Calculated properties

* Ge(111) with a monolayer of H (one on each outermost Ge atom), etch step (*Ge)GeCl3 + H2O(g) → *GeH + GeCl3(OH)(g) (H2O breaking the last Ge-Ge back bond), 1.25 nm² slab model: transition-state theory on r²SCAN+rVV10 (remark: this method missed its lab check on barriers) log10 reaction rate (s⁻¹ per free site, from gas, 1 Torr, 25 °C) -30.4, log10 reaction rate (s⁻¹ per free site, from gas, 1 Torr, 250 °C) -16.4, log10 reaction rate (s⁻¹ per free site, from gas, 1 Torr, 600 °C) -8.8, log₁₀[k(25 °C)/s⁻¹] for reaction from the adsorbed complex -25.5, log₁₀[k(250 °C)/s⁻¹] for reaction from the adsorbed complex -9.9, log₁₀[k(600 °C)/s⁻¹] for reaction from the adsorbed complex -1.7
* 5-coordinated surface site of GaF$_3$ (01$\bar{1}$2), ligand transfer F* + HBr → Br* + HF, which hands Br to a top Ga atom (originally bonded to 5 F), A = 2.01 nm² per surface cell: transition-state theory on RPBE//r²SCAN+rVV10 (remark: r2SCAN+rVV10 missed its lab check on barriers; a higher saddle may lie on the way; a lower path may exist; the saddle covers only a later part of the step) log10 of the rate per empty site in s⁻¹ for gas-phase reactant at 1 Torr crossing the barrier at 150 °C -2.7, log10 of the rate per empty site in s⁻¹ for gas-phase reactant at 1 Torr crossing the barrier at 250 °C -1.8, log10 of the rate per empty site in s⁻¹ for gas-phase reactant at 1 Torr crossing the barrier at 350 °C -1.1, log k (k in s⁻¹) for barrier crossing from the initial state at 150 °C 4.6, log k (k in s⁻¹) for barrier crossing from the initial state at 250 °C 6.3, log k (k in s⁻¹) for barrier crossing from the initial state at 350 °C 7.5
* α-cristobalite SiO2(101) with 4.9 single silanols per nm², reaction O-Al(iBu)2* + H2O → O-Al(iBu)(OH)* + isobutane (co-reactant's ligand exchange; following O-H* + Al(iBu)3 → O-Al(iBu)2* + isobutane; the grafted Al is bonded to one O and one OH of the surface), 1.63 nm² cell: transition-state theory on rev-vdW-DF2//r²SCAN+rVV10 (remark: r2SCAN+rVV10 missed its lab check on barriers) log10 reaction rate (s⁻¹ per free site, from the gas, 1 Torr, 300 °C) 4.5, log10 reaction rate (s⁻¹ per free site, from the gas, 1 Torr, 400 °C) 4.1, log10(k$_f$/s⁻¹) at 100 °C starting from the adsorbed pre-reaction complex 6.5, log10(k$_f$/s⁻¹) at 200 °C starting from the adsorbed pre-reaction complex 7.7, log10(k$_f$/s⁻¹) at 300 °C starting from the adsorbed pre-reaction complex 8.5, log10(k$_f$/s⁻¹) at 400 °C starting from the adsorbed pre-reaction complex 9.0
* β-Si3N4(0001) with 6.0 Si-H and 6.0 NH per nm², etch step (*N)2(*NH)SiH + HF(g) → (*N)2SiHF···*NH2 (HF adding across the Si-N back bond (to *NH)), 1.50 nm² cell: transition-state theory on r²SCAN+rVV10 (remark: this method missed its lab check on barriers) log10 reaction rate (s⁻¹ per free site, from gas, 1 Torr, 25 °C) -8.5, log10 reaction rate (s⁻¹ per free site, from gas, 1 Torr, 250 °C) -3.9, log10 reaction rate (s⁻¹ per free site, from gas, 1 Torr, 600 °C) -1.4, log₁₀[k(25 °C)/s⁻¹] for reaction from the adsorbed complex -6.6, log₁₀[k(250 °C)/s⁻¹] for reaction from the adsorbed complex 1.4, log₁₀[k(600 °C)/s⁻¹] for reaction from the adsorbed complex 5.6
* clean GaAs(110) surface, etch step CH3F(g) → CH3 (on 1 As) + F (on 1 Ga) (CH3F breaking its C-F bond), 1.35 nm² slab model: transition-state theory on RPBE//r²SCAN+rVV10 (remark: not checked against measurements) log10 reaction rate (s⁻¹ per free site, from gas, 1 Torr, 25 °C) -14.9, log10 reaction rate (s⁻¹ per free site, from gas, 1 Torr, 250 °C) -7.7, log10 reaction rate (s⁻¹ per free site, from gas, 1 Torr, 600 °C) -3.6
* (100)-(2×1) Si$_{0.5}$Ge$_{0.5}$ with one Cl on each dimer atom, etch step Cl2(g) → Cl (held as an anion, near the surface but with no covalent bond to it) + Cl (on the site's own Ge and its neighbour Si), with the surface's Ge-Si (the named bond) parted (the first reaction of Cl2 near the Ge-Si dimer bond of (*Si)2(*SiCl)GeCl), near the site: one Si atom starts bonded to Cl at 2.04, Ge at 2.38, Ge at 2.39, Ge at 2.46 Å, 1.22 nm² cell: transition-state theory on rev-vdW-DF2//r²SCAN+rVV10 (remark: r2SCAN+rVV10 missed its lab check on barriers; another bond may react more easily; one random arrangement of the alloy) log10 of the rate per empty site in s⁻¹ for gas-phase reactant at 1 Torr crossing the barrier at 25 °C -2.7, log10 of the rate per empty site in s⁻¹ for gas-phase reactant at 1 Torr crossing the barrier at 250 °C -0.5, log10 of the rate per empty site in s⁻¹ for gas-phase reactant at 1 Torr crossing the barrier at 600 °C 0.8, log10 of the rate coefficient in s⁻¹ for crossing the activation barrier from the adsorbed state, 25 °C 4.3, log10 of the rate coefficient in s⁻¹ for crossing the activation barrier from the adsorbed state, 250 °C 7.5
* adatom-reconstructed clean Si(111)-2×2, reaction GeH3SiH3(g) → GeH3* + SiH3* (dissociative adsorption; GeH3 goes to the Si adatom and SiH3 to the Si rest atom) at an adatom and the nearest rest atom (bare Si and bare Si), lateral cell area of 1.54 nm²: transition-state theory on HSE06-D3(BJ)//r²SCAN+rVV10 (remark: r2SCAN+rVV10 missed its lab check on barriers) base-10 logarithm of the per-site rate (s⁻¹, per free site) of barrier crossing from the gas at 1 Torr and 400 °C 1.9, base-10 logarithm of the per-site rate (s⁻¹, per free site) of barrier crossing from the gas at 1 Torr and 600 °C 1.9, base-10 logarithm of the per-site rate (s⁻¹, per free site) of barrier crossing from the gas at 1 Torr and 800 °C 1.9, base-10 logarithm of the per-site rate (s⁻¹, per free site) of barrier crossing from the gas at 1 Torr and 1000 °C 2.0, lg(k/s⁻¹), adsorbed state → TS, at 400 °C 8.1, lg(k/s⁻¹), adsorbed state → TS, at 600 °C 8.8
* otherwise clean GaSb(110), reaction PH3(g) + CH3* → PH2* + CH4(g) (exchange with a surface group; the molecule's H atom bonds to the surface group's C atom, and the rest of the molecule stays on the surface) at a surface Ga atom, a neighbouring Sb bears H, 1.58 nm² cell: transition-state theory on r²SCAN+rVV10 (remark: not checked against measurements) base-10 logarithm of the per-site rate (s⁻¹, per free site) of barrier crossing from the gas at 1 Torr and 400 °C -1.5, base-10 logarithm of the per-site rate (s⁻¹, per free site) of barrier crossing from the gas at 1 Torr and 550 °C -0.9, base-10 logarithm of the per-site rate (s⁻¹, per free site) of barrier crossing from the gas at 1 Torr and 700 °C -0.4, lg(k/s⁻¹), adsorbed state → TS, at 400 °C 3.0, lg(k/s⁻¹), adsorbed state → TS, at 550 °C 4.6, lg(k/s⁻¹), adsorbed state → TS, at 700 °C 5.7